Calculated properties

When the neutral point defect v(Cs) in CsAsH₂ (Cm, monoclinic) (48-atom cell) is calculated with PBEsol (remark: doubtful: the moment doesn't fit the electron count, so bands are partly filled on this k-mesh), the total magnetization of the cell is 0.749 μB and the max. atomic spin moment ms is 0.012 μB.
We ran N12 on a (112̄0)-oriented ScInN₂ surface (P3m1, trigonal) (3.6 Å film) and found that its E_vac − E_VBM is 4.28 eV.
We ran LDA on the (100) surface of Mg2C3 (C2/m) (9.3 Å film) and found that its EA is 3.59 eV.
We ran r2SCAN+rVV10 on a (110)-oriented IrNi₃ surface (P4/mmm, tetragonal) (5.5 Å film) and found that its WF is 5.15 eV.
When VGeO₄ (I4₁md, tetragonal) is calculated with PBEsol, the max. atomic spin moment ms is 0.988 μB.
When a (101̄0)-oriented Ti₃Co₂Cu₃ surface (P6̄2m, hexagonal) (16.8 Å film) is calculated with HSE06 (remark: doubtful: it includes the strain energy of another functional's geometry), the surface energy is 2.74 J m-2.
When a (112̄0)-oriented ZnSiO₃ ilmenite surface (9.5 Å film) is calculated with HSE06, the surface energy is 1.17 J m-2.
When the (100) surface of Sc5Co (C2/m) (20.3 Å film) is calculated with WC, the WF is 2.32 eV.
We ran SG4 on Sn₄Si₃C (Cm, monoclinic) and found that its density of states N(E) averaged over approximately EF ± 0.4 eV is 0.151 states/eV per atom.
As measured, NaCrSe2 (R-3m) has an ordered moment of 2.36 μB (for Cr, powder neutron diffraction). When NaCrSe₂ (P3̄m1, trigonal) is calculated with r2SCAN0, the computed widest gap in the density of states around EF is 2.299 eV, the computed ε(lowest unoccupied) − ε(highest occupied) is 2.299 eV and the max. atomic spin moment ms is 3.187 μB.
When RhTaO₄ (P2/c, monoclinic) is calculated with r2SCAN, the computed band gap Eg is 0.98 eV.
When the neutral point defect Bi(S) in RhBiS₂ (R3̄m, rhombohedral) (28-atom cell) is calculated with N12 (remark: doubtful), the density of states N(E) averaged over approximately EF ± 0.4 eV is 0.392 states/eV per atom.
We ran AM05 on a neutral Al interstitial in YPdAl (Pnma) (24-atom cell) and found that its density of states N(E) averaged over approximately EF ± 0.4 eV is 0.564 states/eV per atom.
We ran PBEsol on a (001)-oriented Zr₈Au surface (I4/mmm, tetragonal) (6.3 Å film) (remark: doubtful) and found that its density of states N(E) averaged over approximately EF ± 0.2 eV is 1.364 states/eV per atom.
We ran revM06 on Th₂Pb₂IBr₁₁ (P1, triclinic) and found that its computed band gap Eg is 5.54 eV.
When Li4RuH6 (R-3c) is calculated with PBEsol+DMFT, the largest lasting magnetic moment of any d shell in the paramagnetic regime is 0.000 μB and the largest instantaneous d-electron local moment is 1.164 μB.